Calculated properties

With BEEF-vdW (VASP), we obtain for O_ads on Nb(110) (O₂ dose 1.23 L, dosing temperature 350 K) an adsorption energy of the last-adsorbed oxygen atoms of -4.54 eV and a mean Ead of atomic oxygen of -4.58 eV.
With BEEF-vdW (VASP), we obtain for O adsorbed on monolayer Pd on Au(111) after exposure to 1 L of O₂ at 700 K an adsorption energy of the last-adsorbed oxygen atoms of -1.19 eV and a mean Ead of atomic oxygen of -1.17 eV.